Calculated properties

Formula  Symmetry  System  Functional  Remark  Result
a Si dangling bond (backed by three C) near the interface of SiO2 on 4H-SiC(11-20)  -  0.8 Å into the 4H-SiC from interface 1  HSE06  one site in one model; this method failed its lab check  E_opt(0 → -1) above EV of 4H-SiC 3.44 eV; E_relax after vertical transition (0 → -1) 0.61 eV; E_opt(-1 → 0) above EV of 4H-SiC 2.02 eV; E_relax after vertical transition (-1 → 0) 0.81 eV; ΔQ (0/-1) 1.7 amu^½ Å
silicon (Si)  -  F–Au defect pair (Fᵢ–Au_Si), charge 0, spin 1, about Cs symmetry, nucleus: Si with 4 Si at 2.35 to 2.37 Å, 3.83 Å from the atom with the most spin, mean of 2 alike  DD-PBE0 on HSE06 geometries  the ground state is unsure; the isotropic part lacks core polarization  ²⁹Si Fermi contact term -11.6 MHz; ²⁹Si dipolar hyperfine coupling T (A∥ = a_iso + 2T) -0.26 MHz
monoclinic IGZO (InGaZnO₄)  P2/m, no. 10  Cr-for-Ga substitution (Cr_Ga), Ga and Zn arranged in rows, +2 charge state, total spin 1/2, symmetry close to Cs  DD-PBE0 on HSE06 geometries  -  sum of Cr atomic spin populations 1.03 electrons; sum of Ga atomic spin populations 0.00 electrons; sum of In atomic spin populations 0.01 electrons; sum of O atomic spin populations -0.04 electrons; sum of Zn atomic spin populations 0.00 electrons
cubic Laves phase CuBe₂  -  -  PBEsol + Boltzmann transport  the same calculation in r2SCAN missed its lab check  intrinsic (phonon-limited) resistivity ρ at 295 K 5.04 μΩ-cm; intrinsic (phonon-limited) resistivity ρ at 373 K 7.06 μΩ-cm; intrinsic (phonon-limited) resistivity ρ at 673 K 14.6 μΩ-cm
cubic aluminum (Al)  Fm3̄m, no. 225  interstitial O paired with W substituting for Al, 108-site supercell, pair distance 2.18 Å, no shared host neighbors, O coordinated to 3 Al  r2SCAN  not checked against measurements  E_bind (> 0 attractive, < 0 repulsive) -0.805 eV
Mo(110) (clean surface)  -  Hf atom (in Cl3Hf; bonded to 3 Cl, and to 4 Mo of the surface) of the adsorbed product of the step HfCl4 → HfCl3* + Cl*, θ = 0.89 nm⁻²  RPBE ΔSCF on r2SCAN+rVV10 geometries  not checked against measurements; the product may have lower forms; less sure for a transition metal in a compound  work-function-corrected Hf 4f7/2 binding energy shift vs. Hf with 4 bonded Cl neighbours in HfCl₄ vapour (Φ of the adsorbate-free surface added) -4.10 eV
otherwise hydrogen-covered germanium (110) surface  -  reaction SiH3CH3(g) → SiH3* + CH3* (dissociative adsorption) at two bonded surface atoms (bare Ge and bare Ge), 1.36 nm² simulation cell  HSE06-D3(BJ)//r2SCAN+rVV10  r2SCAN+rVV10 missed its lab check on barriers  Ea from the adsorbed state 1.65 eV; transition state energy with respect to the isolated reactants 1.09 eV; activation energy of the reverse reaction 2.78 eV; overall energy barrier (largest rise from any state to a later one) 1.65 eV
Si0.5Ge0.5(100)-(2×1), with one H on each dimer atom  -  etch step (*Ge)(*GeH)(*Si)Si(OH) + H2O(g) + H2O(g) → (*Ge)(*GeH)Si(OH)2 + *SiH + H2O(g) (H2O breaking the Si-Si back bond, with a second H2O as the proton's relay), at the Si that starts bonded to O at 1.66, Si at 2.36, Ge at 2.41 and Ge at 2.47 Å, whose 2.36 Å bond breaks, 1.22 nm² cell  HSE06-D3(BJ)//r2SCAN+rVV10  not checked against measurements; one random arrangement of the alloy  co-adsorption energy of the two reactant molecules (negative if bound) -0.90 eV; E(separated products) − E(separated reactants) -0.33 eV; energy of reaction for the most favourable site examined, with reactants and products at infinite separation -0.38 eV; relative energy of the adsorbed product state (separated reactants = 0) -0.72 eV; desorption energy E_des of the volatile product 0.38 eV
bare W(110)  -  bis(cyclopentadienyl)dimethylhafnium adsorbed on a full inhibitor layer of (dimethylamino)trimethylsilane (bound by SiMe3(NMe2) → SiC5H14N* + ½ H2; 2.0 per nm²), less one molecule per cell,, 1.48 nm² cell  r2SCAN+rVV10  not checked against measurements  molecular adsorption energy, E(surface + molecule) − E(surface) − E(molecule) -1.90 eV
tetragonal copper dialuminide (CuAl₂)  I4/mcm, no. 140  isolated [110] nanowire with a diameter of 0.8 nm, made, Al₂₀Cu₁₀ per period, 30 atoms in total  PBEsol on rescaled r2SCAN geometries  this method missed its lab check on elements' work functions  WF 4.21 eV
gas-phase dissociative attachment (e + SnF₄(PH₃) → F + SnF₃(PH₃)⁻, anion made up of weakly associated fragments)  -  -  r2SCAN-D4//ωB97X-D3(BJ)  not checked against measurements  minimum energy thermochemically required for the reaction at 0 K 0.88 eV
beta-silicon nitride  -  Ir-for-Si substitution (Ir_Si), spin-polarized, total moment 1 μB at charge state -2 and 0 μB at charge state -3, not the lowest-energy structure but a metastable one at charge state -2  DD-r2SCAN + one-dimensional multiphonon theory with HSE06 coupling  the spin is unsure; a lower electronic state was found; one vibration describes it poorly; the repulsion is overstated; depends on where the coupling is taken; such values missed their lab check badly, and real capture can be far faster  direct MPE electron capture cross section at 300 K (initial charge -2) 1.4e-22 cm²
a shorted capacitor of polar (Pca21) Hf0.5Zr0.5O2 (111) between Ru(0001) electrodes  -  6 cation planes thick, ordered alloy, at +2% biaxial strain, hcp Ru strained to fit the film, abrupt single-domain model, polarization counted from cubic fluorite  TASK on r2SCAN+rVV10 geometries  the same calculation in r2SCAN+rVV10 missed its lab check; includes any change in the interface's bonding  n-type SBH difference between polarization states (away from minus toward the electrode) -0.19 eV
hydroxylated m-ZrO₂(1̄11) with 4.5 bridging OH/nm²  -  MoCl5 adsorbed on a full inhibitor layer of trimethoxy(propyl)silane (bound by Si(nPr)(OMe)3 + H* → SiC5H13O2* + CH4O; 2.3 per nm²), supercell area 1.33 nm², p_gas = 10 Pa  transition-state theory on HSE06-D3(BJ)//r2SCAN+rVV10  not checked against measurements; with estimated vibrations  log10 of the equilibrium fractional coverage by the intact molecule at 400 °C, ignoring reactions -8.6
gas-phase reaction [TaMe5]2 → 2 TaMe5  -  -  ωB97M(2)//PBE0-D3(BJ)  not checked against measurements; the dimer is a loose pair  ΔH_298K of dissociation 12.5 kJ mol⁻¹
GaN in the zinc blende structure with beryllium occupying 12.5% of the cation sites and compensating vacancies at 4.17% of the nitrogen sites  -  fully relaxed, single Ga₄₂Be₆N₄₆ SQS  r2SCAN  not checked against measurements  energy difference from the wurtzite phase, E − E_wurtzite 37.5 meV per formula unit
Rh dissolved interstitially in amorphous silicon nitride SiN:H with 20% H  -  q = +1, mean over supercells  HSE06 on r2SCAN geometries  not checked against measurements; the glass is a bond-switching model; a lower path may be missing; a saddle is unconfirmed  migration barrier over 10 Å from the lowest-energy site 3.08 eV
Ca-doped layered hexagonal ZnO (50% of cation sites, layers held flat)  -  fully relaxed, single Zn₂₄Ca₂₄O₄₈ SQS  r2SCAN+rVV10  -  cell volume per cation 27.18 Å3; unit-cell c/a ratio 1.267
cubic cobalt aluminide (CoAl)  Pm3̄m, no. 221  isolated [110] nanowire with a diameter of 0.66 nm, made, Al₆Co₆ per period, 12 atoms in total  PBEsol  -  N(EF) 0.814 states/(eV atom)
decomposition of surface-bound CH₂CHCHCH₂O to surface-bound CH₂CHCHCH₂ and oxygen adatom on Ru(101̄5)  -  -  optB88-vdW//rev-vdW-DF2  the same calculation in rev-vdW-DF2 missed its lab check  activation energy from the adsorbed reactant 0.79 eV
amorphous In-Zn-O with In:Zn = 1:5  -  O atom (bonded to 1 In and 3 Zn; 2.97 Å from the defect) at interstitial H (charge +1; as a hydroxyl; nearest metals Zn at 2.3 Å, Zn at 2.4 Å, Zn at 2.4 Å, Zn at 2.5 Å and Zn at 2.9 Å)  r2SCAN  such values missed their lab check; a learned potential made the glass; includes a lasting rearrangement of the glass  ¹⁷O quadrupole coupling C_Q (eQV_zz/h) 2.53 MHz; electric field gradient asymmetry parameter 0.43
hydroxylated monoclinic HfO2(001), with 7.6 bridging OH per nm²  -  surface Hf atom (bonded to 6 O, and to O of the adsorbate; 1.1 Å below the adsorbate-free surface's top heavy atom) beside reacted acetic acid (split into C2H3O2 (on Hf) and H (on O)), coverage 0.95 per nm²  HSE06 ΔSCF on r2SCAN+rVV10 geometries  its lab check passed, but had no case like this; its calibration, in a metal, may not carry over; other products may be lower; less sure for a transition metal in a compound  BE(Hf 4f7/2) relative to E_vac of the surface prior to adsorption (single-line experimental calibration) 21.79 eV
(Gd + Ta)-doped rutile TiO₂ (8-f.u. cell, Ti sites substituted with 1 Gd and 1 Ta)  -  most favorable arrangement found, P1 symmetry, no external stress  r2SCAN+rVV10  not checked against measurements; 4f levels left out  proportion of the valence band edge derived from oxygen states 0.98; Ti-projected weight of the conduction band edge 0.92; O-projected weight of the conduction band edge 0.05
phosphorus-doped Si₃Ge (space group P-4m2) at a dopant concentration of 1.5×10²¹ cm⁻³ (12.5% of the germanium sites)  -  ordered alloy phase, periodic dopants in the neutral charge state, undoped r2SCAN lattice vectors, spin-orbit effects omitted  r2SCAN  not checked against measurements; the sampled k-points may miss some valleys  electron Fermi energy (EF − Ec) with the donors replaced by host atoms and their electrons compensated by jellium 0.534 eV
wurtzite ZnO doped with Sn (4.17% of cation sites), charge-compensated by cation vacancies (4.17% of cation sites)  -  zero external stress, random alloy modelled by one Zn₄₄Sn₂O₄₈ SQS, no domain walls  HSE06  not checked against measurements  e33 piezoelectric coefficient 1.78 C/m2; e31 piezoelectric coefficient -0.35 C/m2; e15 piezoelectric coefficient -0.39 C/m2; effective e31 of a clamped film -1.40 C/m2
gas-phase DEA reaction SiF₃(NCO) + e⁻ → SiF₂(NCO) + F⁻  -  -  CCSD(T)//ωB97X-D3(BJ)  not checked against measurements  minimum energy thermochemically required for the reaction at 0 K 3.73 eV
the reaction SiCl3OC(CH3)(CHC(CH3)(O))* → acac* + SiCl3* on Si-terminated PtSi(011) (axes b < a < c)  -  acac: acetylacetonate  r2SCAN+rVV10//rev-vdW-DF2  the same calculation in rev-vdW-DF2 missed its lab check; a lower, chelated state may have been missed; only an estimate, as no saddle converged  activation energy from the adsorbed reactant 1.41 eV
FSG (SiOF) with 7 at.% F (modeled as Si₃₆F₈O₆₈)  -  reaction Si-O + HCl → Si-Cl + H-O of one molecule with one Si-O bond, one representative site, d(Si–O) = 1.62 Å, ∠Si–O–Si = 142°, attacked Si bound to 4 O, leaving O to 2 Si  r2SCAN+rVV10  barely checked against measurements; the glass is a bond-switching model; probably about 0.2 eV too low, to judge by coupled cluster on molecules; the highest of 2 saddles  transition-state energy relative to the gas-phase molecule and pristine glass 1.57 eV; transition-state energy above the molecule's lowest state beside the bond 2.05 eV
gas-phase dissociation TiCp2Cl → TiCp2 + Cl  -  -  r2SCAN-D4//ωB97X-D3(BJ)  not checked against measurements  dissociation energy at 0 K 4.45 eV
layered hexagonal (held flat) GaN with Li on 8.33% of the cation sites and Nb on 8.33% of the cation sites  -  stress-free, one quasi-random Ga40Li4Nb4N48 cell  r2SCAN+rVV10  the same calculation in HSE06 missed its lab check  computed Eg (counting any defect levels) 1.0 eV
TiBr₄/fluorinated α-Al₂O₃(0001) (15.3 bridging F nm⁻²)  -  associative (non-dissociative) adsorption at 0.73 nm⁻²  RPBE-D3//r2SCAN+rVV10  not checked against measurements  E_slab+ads − E_slab − E_ads,free -0.43 eV
amorphous In-Ga-Zn oxide (In:Ga:Zn = 3:2:1)  -  O atom (bonded to 1 In and 2 Ga; 3.66 Å from the defect) at an O vacancy (charge 0; the missing O was bonded to 2 In and 1 Ga; nearest metals In at 1.8 Å, In at 2.3 Å, Ga at 2.6 Å, Ga at 3.0 Å and Ga at 3.3 Å)  LAK on r2SCAN geometries  such values missed their lab check; a learned potential made the glass; it may ionize in a larger cell  ¹⁷O quadrupole coupling C_Q (eQV_zz/h) 4.63 MHz